DFT results

HSE06 on r2SCAN geometries predicts that a Zn atom (neighbours O at 1.87 and 1.95 Å; H at 1.96 Å; nearest metal Ga at 2.54 Å; 1.85 Å from the defect) at an O vacancy holding one H (charge 0; as H on metal; the missing O was bonded to 1 Ga and 2 Zn; nearest metals Zn at 1.9 Å, Ga at 1.9 Å, Zn at 2.2 Å, Ga at 2.8 Å and Zn at 2.9 Å) in InGaZnO4 in the amorphous phase (remark: a learned potential made the glass; the structure isn't a minimum in HSE06; this form is never the stable one in HSE06) has a s-projected atomic spin population (PAW sphere) of 0.073 electrons, a l = 1 projected spin population in the atom's PAW augmentation sphere of 0.071 electrons and an on-site d spin population (PAW sphere) of 0.011 electrons.